First-principles data

Calculations on the aqueous cleavage of the Ge-H bond of GeH(GeH3)2-H (a cluster model of germanium) by OH⁻ with N(CH3)4⁺ (3 further explicit waters, etchant at 1 mol/L, its parts already together, direct path with no adduct) with LC-ωPBE-D3(BJ)/SMD//B3LYP-D4 (remark: this method missed its lab check; in ωB97M-V/SMD it lies below a neighboring minimum, so is no barrier from that side) yield a free energy of the hydrogen-transfer transition state TS2 with respect to the isolated reactants at 25 °C of 112.1 kJ mol⁻¹.

With rev-vdW-DF2//r2SCAN+rVV10, we obtain for the reaction O-H* + O-SiH2(NHtBu)* → (O)2SiH2* + tBuNH2 (later ligand exchange; following O-H* + SiH2(NHtBu)2 → O-SiH2(NHtBu)* + tBuNH2; the grafted Si is bonded to one O of the surface) on amorphous InGaZnO4 surface with an OH density of 6.9 nm⁻² (surface cell area 1.16 nm²) (remark: r2SCAN+rVV10 missed its lab check on barriers; may be largely strain; one patch of a glass that a learned potential made; the saddle covers only part of the step) an activation energy of 0.52 eV and a reverse barrier from the adsorbed products of -0.05 eV.

Calculations on hexagonal aluminum nitride (AlN) (P6_3mc) (wurtzite phase, under uniaxial compressive stress in the [2-1-10] direction) with r2SCAN yield a transverse strain ε⊥ orthogonal to [0001] and the load under an applied compressive strain of 0.8% of 0.2 %, a transverse strain ε⊥ orthogonal to [0001] and the load under an applied compressive strain of 2% of 0.6 %, a transverse strain ε⊥ orthogonal to [0001] and the load under an applied compressive strain of 4% of 1.1 %, a transverse strain ε⊥ orthogonal to [0001] and the load under an applied compressive strain of 6% of 1.6 %, a transverse strain ε⊥ orthogonal to [0001] and the load under an applied compressive strain of 8% of 2.1 % and a transverse strain ε⊥ orthogonal to [0001] and the load under an applied compressive strain of 10% of 2.6 %.

With r2SCAN+rVV10, we obtain for the reaction Mn* + TMEDA(g) → Mn(TMEDA)* (TMEDA = tetramethylethylenediamine) at a top Mn atom (originally bonded to 5 Cl) on MnCl2 (10-14) (surface unit cell of 1.58 nm²) (remark: not checked against measurements) a ligand-uptake reaction energy of -1.63 eV.

With CCSD(T)//PBE0-D3(BJ), we obtain for the gas-phase reaction BCl2(hfac) → BCl2 + hfac (hfac: hexafluoroacetylacetonato) (remark: not checked against measurements) a bond dissociation enthalpy at 298 K of 530.5 kJ mol⁻¹.

Calculations on C2H4 adsorbed on α-cristobalite SiO2(101) with 4.9 Si-CH3 per nm² (coverage 0.61 × 10¹⁴ cm⁻², molecular state) with RPBE-D3//r2SCAN+rVV10 (remark: not checked against measurements) yield an energy of adsorption, negative when adsorption is favorable of -0.24 eV.

With RPBE//rev-vdW-DF2, we obtain for the elementary step CHCCHCHC* + * → CCHCHC* + CH* on W(110) an activation barrier relative to the adsorbed reactant of 0.95 eV.

With HSE06 ΔSCF on r2SCAN+rVV10 geometries, we obtain for a Cl atom (bonded to Si; Cl-Si 2.08 Å) of intact adsorbed SiMeCl3 on OH-terminated amorphous Al2O3 (7.2 OH nm⁻²) (at a coverage of 0.90/nm²) (remark: not checked against measurements; one small patch, and a learned potential made the glass; the surface is metastable, as it has a lower form; at best metastable, as a reacted form is lower; a bond of the surface opens) a core-level Cl 2p3/2 binding-energy shift (relative to Cl bonded to Si in gaseous SiMeCl3) of -1.75 eV.